Calculated properties

reaction Ru(EtCp)(dmpd)* → Ru(EtCp)* + dmpd* on Ru(10-11), dmpd: 2,4-dimethylpentadienyl by optB88-vdW//rev-vdW-DF2 (remark: this method puts whole depositions too far uphill) -> reaction energy E_rxn, non-interacting separate adsorbates -3.33 eV
free-standing α-Ga2O3(0001) thin film (corundum, R-3c, 4 cation layers), indexed with a = 5.0 Å, b = 5.0 Å, c = 13.4 Å, no adsorbates by HSE06 on r²SCAN+rVV10 geometries (remark: this method missed its lab check; the k-mesh can miss a band edge) -> ionization energy (IE) from the bulk VBM to the mean vacuum level of the two faces 7.79 eV
gaseous RhOCl2, name: dichlorooxorhodium by B2GP-PLYP-D3(BJ)//ωB97X-D3(BJ) -> electronic spin-state splitting E_quartet − E_doublet 1.05 eV
hexagonal GaN, interstitial Al (Al_i), N_defect = 1e20 cm^-3, charge state +3, free-carrier scattering omitted by r²SCAN + T-matrix and Boltzmann transport (remark: this method missed its lab check on dopants that give free carriers; the defect's scattering is probably a little low) -> mean inverse phonon lifetime at 1 THz from defect-induced force-constant changes alone 0.28 ns⁻¹, mean inverse phonon lifetime at 1.5 THz from defect-induced force-constant changes alone 1.7 ns⁻¹, mean inverse phonon lifetime at 2 THz from defect-induced force-constant changes alone 7.1 ns⁻¹, mean inverse phonon lifetime at 3 THz from defect-induced force-constant changes alone 88 ns⁻¹, mean inverse phonon lifetime at 4 THz from defect-induced force-constant changes alone 160 ns⁻¹, mean inverse phonon lifetime at 6 THz from defect-induced force-constant changes alone 140 ns⁻¹
[Hg(C2H7NO)(H2O)3]2+ cation in aqueous media, roughly trigonal bipyramidal, singlet, ligand bound by 1 alcohol OH and 1 amine N, protonated at coordinated alcohol O; ligand, in any protonation state: ethanolamine by ωB97M-V/SMD//B3LYP-D4 with no outer waters -> energy of the highest occupied molecular orbital -10.865 eV, lowest virtual orbital energy ε_L (possibly a diffuse state) -0.336 eV, continuum solvation free energy ΔG_solv -889.9 kJ mol⁻¹, electric dipole moment with respect to the center of mass 4.73 D
NbNi3 [Pmmn], r2SCAN structure, axes a < c < b by hybrid DFT (HSE06) -> average Fermi velocity 4.83 ×10⁵ m/s
second transition state in the aqueous oxidation of the Si-H bond of Si(SiH3)(PH2)(OH)-H (a cluster model of silicon with phosphorus) by H2O2, 3 further explicit waters, etchant at 1 mol/L, multistep oxidation; at this point: H-O forms, Si-H breaks, O-O breaks and H transfer by B3LYP-D4/C-PCM -> distance between the central Si and the leaving H 1.602 angstrom, modulus of the imaginary frequency ω_i 592 1/cm
V_O in amorphous In-Ga-O (In:Ga = 3:1 at. ratio), 180-atom model no. 8 by r²SCAN + transition-state theory (remark: a learned potential made the glass; not checked against measurements; corrected for the glass's own relaxation) -> activation energy E_a for diffusion of the defect with charge +2 between 100 and 400 °C 1.35 eV, Arrhenius pre-exponential of the diffusivity as log10(D_0 in cm²/s), q = +2, T = 100–400 °C -0.3
an extra Cs atom in amorphous InGaZnO4, charge +1, Fermi level at mid-gap, mean over cells' lowest sites by DD-PBE0 on r²SCAN geometries (remark: not checked against measurements; a learned potential made the glass) -> E_sol (ref. free Cs atom) -1.79 eV
reaction Mo(N(CH3)2)3* → Mo(N(CH3)2)2* + N(CH3)2* on Mo(111) by rev-vdW-DF2 (remark: this method puts whole depositions too far uphill) -> reaction energy E_rxn, non-interacting separate adsorbates -0.51 eV
elementary step CCHCHC(C)O* + * → CCHCHCC* + O* on Rh(211) by RPBE//rev-vdW-DF2 (remark: not checked against measurements) -> reaction energy E_rxn, non-interacting separate adsorbates 0.10 eV
hafnon (HfSiO4), Zr at the Hf position (Zr_Hf) by DD-RSH-CAM (remark: this charge state isn't settled) -> nearest-neighbor Zr-O distance (charge state +2) 2.02 angstrom, off-center distance of the Zr dopant, charge state +2 0.23 angstrom, nearest-neighbor Zr-O distance (charge state +1) 2.08 angstrom, off-center distance of the Zr dopant, charge state +1 0.10 angstrom, nearest-neighbor Zr-O distance (charge state 0) 2.13 angstrom, off-center distance of the Zr dopant, charge state 0 0.00 angstrom
protonolysis reaction Ga(C2H5)3(g) + HCOOH(g) → Ga(C2H5)2(HCOO)(g) + C2H6(g) by r²SCAN-D4//ωB97X-D3(BJ) (remark: the same calculation in ωB97M-V missed its lab check on activation energies) -> activation enthalpy at 298 K relative to the separated reactants on the singlet surface -54.2 kJ mol⁻¹
pair of neutral Si and Pd atoms in vacuum, lowest state found, impact parameter b = 0, vs. E_cm by scalar-relativistic CCSD(T) (remark: not checked against measurements; less sure, as one determinant describes the pair poorly) -> minimum internuclear distance at a collision energy of 300 eV 0.771 angstrom
monoclinic (P21/c) Hf0.5Zr0.5O2 with La on 12.5% of the cation sites and F on 6.25% of the anion sites, stress-free, one quasi-random Hf14Zr14La4O60F4 cell by DFT-PBEsol (remark: not checked against measurements) -> ΔE relative to the polar Pca2_1 phase -30.0 meV per formula unit
H_i in a melt-quenched a-InGaZnO4 model, dT/dt = -270 K/ps during the quench, 168-atom model no. 8 by HISS (remark: a learned potential made the glass; the activation energy is too high, to judge by measurements; the highest saddle's energy is only estimated) -> percolation threshold energy for long-range hopping above the most stable site, charge state +1 1.35 eV
SiOCH, modeled as methylated amorphous SiO2 with 2.8 Si-CH3 and 1.4 OH per nm², reaction O-H* + HfCl4 → O-HfCl3* + HCl at a full inhibitor layer of bis(dimethylamino)dimethylsilane (bound by SiMe2(NMe2)2 + H* → SiC4H12N* + C2H7N; 0.7 per nm²), A = 1.45 nm², P = 10 Pa by transition-state theory on HSE06-D3(BJ)//r²SCAN+rVV10 (remark: not checked against measurements; one patch of a glass that a learned potential made; the slab may have a lower form; with estimated vibrations) -> Arrhenius activation energy referenced to the adsorbed state at 250 °C 0.65 eV, log10 of the forward rate constant from the adsorbed state (s⁻¹) at 250 °C 6.3, decadic logarithm of the reverse reaction rate constant, k in s⁻¹, at 250 °C 9.0, E_a for desorption of the gaseous product (Arrhenius, 250 °C) 0.24 eV, base-10 logarithm of the product desorption rate constant in s⁻¹ at 250 °C 11.6, log10 of the reactive sticking coefficient at 250 °C -4.7
the gas-phase dissociative ionization e⁻ + Ge(SH)3 → Ge(SH)2 + SH⁺ + 2 e⁻ by CCSD(T)//ωB97X-D3(BJ) (remark: not checked against measurements) -> 0 K thermochemical limit for the reaction 11.63 eV
amorphous In-Ga-O with In:Ga = 1:1, Ga atom (neighbours O at 1.81, 1.85 and 1.94 Å; nearest metal Ga at 2.97 Å; 1.79 Å from the defect) with the most spin in its sphere at an O vacancy holding two H (charge +1; as H2; the missing O was bonded to 1 In and 2 Ga; nearest metals Ga at 1.8 Å, In at 2.1 Å, Ga at 3.0 Å, Ga at 3.0 Å and Ga at 3.2 Å) by DFT (r2SCAN) (remark: not checked against measurements; a learned potential made the glass; it may ionize in a larger cell; this method's Ga and In couplings were 30 to 70% too small in two measured radicals; the isotropic part lacks core polarization; this form is never the stable one in HSE06) -> ⁶⁹Ga Fermi-contact hyperfine constant 1839 MHz, gallium-69 principal hyperfine value of least magnitude 1783 MHz, principal ⁶⁹Ga HFCC (middle in magnitude) 1784 MHz, largest-magnitude principal value of the ⁶⁹Ga hyperfine tensor 1949 MHz
a-In–Ga–Zn–O with cation ratio In:Ga:Zn = 3:1:1, In atom (bonded to 6 O; 3.69 Å from the defect) at an O vacancy holding two H (charge 0; as two H on metals; the missing O was bonded to 2 In and 2 Zn; nearest metals Zn at 1.9 Å, In at 2.2 Å, Zn at 2.5 Å, In at 2.5 Å and Zn at 3.0 Å) by HSE06 on r²SCAN geometries (remark: such values missed their lab check, which had only other elements; a learned potential made the glass) -> ¹¹⁵In quadrupolar coupling constant C_Q -139 MHz
otherwise H-covered 4H-SiC(000-1), reaction SiH3* → SiH2* + H* (decomposition of an adsorbed fragment; the group's H moves to a surface C atom that is two bonds from its site) at two neighbouring top atoms (C-SiH3 and bare C), 0.98 nm² cell by transition-state theory on HSE06-D3(BJ)//r²SCAN+rVV10 (remark: r2SCAN+rVV10 missed its lab check on barriers) -> log k (base 10, s⁻¹), 1100 °C 10.5, log k (base 10, s⁻¹), 1350 °C 10.8, log k (base 10, s⁻¹), 1600 °C 11.1
Ir [Fm-3m], Ti-O pair (Ti on Ir's site and O off-centre on a vacant Ir site), 108-site cell, d_pair = 4.56 Å, site-to-site distance 3.85 Å, no host neighbors in common, CN(O–Ir) = 3 by DFT (r2SCAN) (remark: this method missed its lab check on indium's pairs in Cu and Ag; may include binding to the vacancy beside O; the interaction reaches far, so further shells and periodic images may matter) -> binding energy (positive for attraction) -0.180 eV
nitrogen adatom on iron (100) by transition-state theory on r²SCAN+rVV10 with RPBE's prefactor (remark: this method missed its lab check on barriers) -> hopping rate per path in the easiest direction at 25 °C 7.1e-10 s⁻¹, hopping rate per path in the easiest direction at 100 °C 1.9e-05 s⁻¹, hopping rate per path in the easiest direction at 250 °C 2.2 s⁻¹, hopping rate per path in the easiest direction at 400 °C 1400 s⁻¹
unsupported 8-cation-layer (111) slab cleaved from ferroelectric o-ZrO2 (Pca21), P ∥ c, 4 × (O → 2 F) per face, 46 Å² cell by r²SCAN+rVV10 (remark: not checked against measurements) -> bulk energy difference ΔE, parent phase minus monoclinic (P21/c) phase 34.8 meV per cation, vacuum level offset ΔE_vac (positive polar face minus negative polar face) -1.90 eV, ionisation energy minus that of the adsorbate-free film (taken from the bulk valence band edge, mean of both sides) 1.38 eV